[PET-OMat-S+D3(BJ) (machine-learned potential)] Hf3ZrO8 (P-4m2), neutral Hf monovacancy (V(Hf)) (site 2 of 2), 48-atom supercell, referenced to the pure elements: formation energy E_f = 16.64 eV
[SevenNet-0+D3(BJ) (machine-learned potential)] Ti3N2O3 (Cmcm), neutral O vacancy (3-fold site), 48-atom cell, from the pure elements: formation energy E_f = 5.00 eV
[MACE-MPA-0 (machine-learned potential)] Na2PdC2 (P-3m1), neutral Pd antisite on the Na site (Pd(Na)), biaxially strained by -2% in the (0001) plane (ordered-cell indices), supercell of 30 atoms, chemical potentials of the pure elements: formation energy E_f = 1.60 eV
[r2SCAN+rVV10] TiIrO4 (Cmmm), neutral O monovacancy (V(O)) (next to 2 Ir and 1 Ti), 24-atom supercell, referenced to the pure elements (remark: doubtful: it includes the strain energy of another functional's geometry): formation energy E_f = 4.05 eV
[r2SCAN+D3(BJ)] NbMo3S4Se4 (Pm), neutral Nb antisite on the Mo site (Nb(Mo)) (next to 3 S and 3 Se), 24-atom supercell, referenced to the pure elements: formation energy E_f = -0.59 eV
[PBE+D3(BJ)] SnSiGe2S4Se4 (Pm), neutral S monovacancy (V(S)) (next to 2 Ge and 1 Sn), 24-atom supercell, referenced to the pure elements: formation energy E_f = 1.20 eV
[PBE] MnMoO4 (P2/c), neutral Li interstitial, 24-atom cell, from the pure elements (remark: not the ground state; doubtful: it includes the strain energy of another functional's geometry): formation energy E_f = -1.40 eV
[SevenNet-0 (machine-learned potential)] SrCuSb (P63/mmc), neutral Sb vacancy, 24-atom cell, from the pure elements: formation energy E_f = 2.25 eV
[PBEsol] RuNi2AgAl4 (P4/mmm), neutral Ni antisite on the Ag site (Ni(Ag)), 32-atom supercell, referenced to the pure elements (remark: doubtful: it includes the strain energy of another functional's geometry): formation energy E_f = -1.61 eV
[r2SCAN+D3(BJ)] Ga6NP2As3 (Cm), neutral Ga monovacancy (V(Ga)) (site 2 of 6), 36-atom supercell, referenced to the pure elements: formation energy E_f = 4.26 eV
[RPBE] Ge3N4 (I-43d), neutral Ge vacancy, 28-atom cell, N-rich (remark: doubtful: it includes the strain energy of another functional's geometry): formation energy E_f = 6.83 eV
[PET-OMAD-S (machine-learned potential)] sudovikovite (PtSe2), neutral Pt monovacancy (V(Pt)), 27-atom supercell at +1.5% equibiaxial strain parallel to (0001), Pt-rich growth conditions (remark: doubtful: it includes the strain energy of another functional's geometry): formation energy E_f = 2.03 eV
[PET-OMat-S (machine-learned potential)] NiPS3 (C2/m), neutral Ni antisite on the S site (Ni(S)) (site 2 of 2), 30-atom supercell, referenced to the pure elements (remark: doubtful: it includes the strain energy of another functional's geometry): formation energy E_f = 1.19 eV
[PBE] PdNiP (P31m), neutral Ni antisite on the Pd site (Ni(Pd)), 27-atom supercell, referenced to the pure elements (remark: doubtful: it includes the strain energy of another functional's geometry): formation energy E_f = -0.17 eV
[PBEsol] TaNb3N4 (P-6m2), neutral Nb monovacancy (V(Nb)) (site 2 of 2), 32-atom supercell, referenced to the pure elements: formation energy E_f = 2.49 eV
[PBE] TaNbC (P2/m), neutral C self-interstitial (C(i)), 24-atom supercell, referenced to the pure elements: formation energy E_f = -0.76 eV